Q: What does DFT (r2SCAN) give for CrPt9Ag2 (P4/mmm, tetragonal) (FM state)?
A: The computed electronic band gap is 0.00 eV.

Q: What does PBEsol0 give for PbTe (lead(II) telluride) (P63/mmc, hexagonal) (uniaxial strain ε = +2% along [0001])?
A: The E_onset (α = 10 μm⁻¹) is 2.259 eV, the reflectivity R(λ = 589 nm) is 47.00 %, the refractive index n (λ = 589 nm) is 5.357, the imaginary part of the refractive index at 589 nm is 0.149, the refractive index n (λ = 193 nm) is 0.660 and the imaginary part of the refractive index at 193 nm is 2.208.
In experiments on unstrained PbTe (Fm-3m), the refractive index is 5.5 (infrared, over 3.5-40 um).

Task: estimate the PET-OMat-S+D3(BJ) (machine-learned potential) result for Cl (Cmce).
Answer: frequency of the lowest Γ-point optical mode (negative values denote imaginary frequencies) 33.53 cm-1

Task: estimate the DFT (r2SCAN) result for CsLiO2 (C2/c, monoclinic).
Answer: hole effective mass m_h* harmonically averaged over directions 2.454 m_0

Q: What does hybrid DFT (HSE06) give for Cu2MgGeTe4 (I-4, tetragonal) (remark: doubtful: it includes the strain energy of another functional's geometry)?
A: The enthalpy of formation is -0.39 eV/atom.

Task: estimate the HSE06+D3 result for C4H6O2 (Fdd2) (at 4 GPa).
Answer: computed electronic band gap 6.18 eV

Task: estimate the WC result for Hf4WMn5 (P4/mmm, tetragonal).
Answer: magnetization M 0.18 μ_B/atom

Q: What does r2SCAN+rVV10 give for ZrSn2S3Se3 (R3, rhombohedral)?
A: The atomic volume is 25.0 Å3/atom.

Q: What does rMS-RPBEl give for Sn3Cd2SeTe4 (R3m, rhombohedral) (remark: doubtful: it includes the strain energy of another functional's geometry)?
A: The enthalpy of formation is -0.28 eV/atom.

Task: estimate the DFT (r2SCAN) result for Sc2FeAlC (P4/mmm, tetragonal).
Answer: density of states within about 0.2 eV of the Fermi energy 0.501 states/eV per atom

Q: What does SCAN give for 6H-zinc(II) sulfide (P63mc, hexagonal) (uniaxial strain ε = +3% along [11-20])?
A: The hole effective mass m_h* harmonically averaged over directions is 0.435 m_0.
When unstrained ZnS (wurtzite, P63mc) is measured, the hole mass is 0.6 m_e.

Task: estimate the DFT (r2SCAN) result for Sc5PdAl4 (P4/mmm, tetragonal).
Answer: C44 75.33 GPa and polycrystalline Poisson's ratio ν (Hill average) 0.302

Q: What does DFT (r2SCAN) give for MnCo2PtNi4 (P4/mmm, tetragonal)?
A: The bulk modulus B is 198 GPa.

Q: What does DFT (LDA) give for Fe3Al2Ga (P-3m1, trigonal)?
A: The bulk modulus B is 208 GPa.

Task: estimate the rev-vdW-DF2 result for Mo2TiS6 (P-31m, trigonal).
Answer: enthalpy of formation -0.99 eV/atom

Q: What does DFT-PBEsol give for FeAuSb4 (P2/m)?
A: The density of states within about 0.2 eV of the Fermi energy is 0.477 states/eV per atom.